First-principles data

## Mg4ZnS3Se2 [Cm]
DFT (PBEsol) results
remark: doubtful
directional harmonic mean hole mass ⟨1/mh*⟩⁻¹: 0.576 m0

## Ba2Mg2P2O [I4/mmm]
DFT (PBEsol) results
remark: doubtful
directional harmonic mean hole mass ⟨1/mh*⟩⁻¹: 0.503 m0

## Rb2LiBi [Cmcm]
DFT (PBEsol) results
remark: doubtful
directional harmonic mean hole mass ⟨1/mh*⟩⁻¹: 1.799 m0

## ScCuSe2 [P-421m]
r2SCAN meta-GGA results
directional harmonic mean hole mass ⟨1/mh*⟩⁻¹: 0.686 m0

## SnHg2ZnTe4 [R3m]
DFT (PBEsol) results
remark: doubtful: the gap is so narrow that the bands may be inverted
directional harmonic mean hole mass ⟨1/mh*⟩⁻¹: 0.378 m0

## BaSrCaF6 [Imm2]
r2SCAN meta-GGA results
remark: doubtful
directional harmonic mean hole mass ⟨1/mh*⟩⁻¹: 4.025 m0

## In2Al3As4Sb [R3m]
TASK results
directional harmonic mean hole mass ⟨1/mh*⟩⁻¹: 0.260 m0

## Cs2SnCl2I2 [I4/mmm]
TASK results
directional harmonic mean hole mass ⟨1/mh*⟩⁻¹: 0.330 m0

## MgAl2Te4 [P-42m]
DFT-LDA results
remark: doubtful
directional harmonic mean hole mass ⟨1/mh*⟩⁻¹: 0.662 m0

## Fr2K6Te3Se [Fmm2]
MN15-L results
directional harmonic mean hole mass ⟨1/mh*⟩⁻¹: 1.843 m0

## Na2AgAsSe4 [I-4]
BEEF-vdW results
directional harmonic mean hole mass ⟨1/mh*⟩⁻¹: 1.643 m0

## Ac4N2SeO2 [C2/m]
AM05 results
directional harmonic mean hole mass ⟨1/mh*⟩⁻¹: 0.714 m0

## CsInH4 [F-43m]
r2SCAN meta-GGA results
directional harmonic mean hole mass ⟨1/mh*⟩⁻¹: 1.246 m0

## MgTlSbCl6 [P312]
r2SCAN meta-GGA results
directional harmonic mean hole mass ⟨1/mh*⟩⁻¹: 2.012 m0

## CsRbTlInO4 [P2/m]
TASK results
remark: doubtful
directional harmonic mean hole mass ⟨1/mh*⟩⁻¹: 1.346 m0

## AlIn3P2AsSb [P1]
PBEsol+D3 results
directional harmonic mean hole mass ⟨1/mh*⟩⁻¹: 0.114 m0